{"formula": "copper germanate (CuGeO₃)", "sg": "P2₁/c, no. 14", "case": "(010) slab, 10.1 Å film", "xc": "PBEsol", "remark": "doubtful: two programs disagree under PBEsol", "specific surface energy [J m⁻²]": 1.1}
{"formula": "IrRhZnSn", "case": "(110) slab, about 9 Å thick", "xc": "v2-sregTM", "electron work function [eV]": 4.9}
{"formula": "YBiO₂I₂", "case": "Te atom occupying an I lattice site (next to 1 Bi, 4 I, 4 O and 4 Y) in a sheet, 1 in 8", "xc": "PBEsol", "remark": "doubtful", "total spin magnetic moment of the cell [μ_B]": 0.333, "highest spin magnetic moment among all atomic sites [μ_B]": 0.192}
{"formula": "ordered Hg₀.₄Zn₀.₆Se", "sg": "Cm, no. 8", "case": "neutral Se interstitial, 30-atom cell", "xc": "HSE06", "calculated maximum gap around the Fermi energy [eV]": 0.839, "calculated energy gap between occupied and unoccupied states [eV]": 0.839}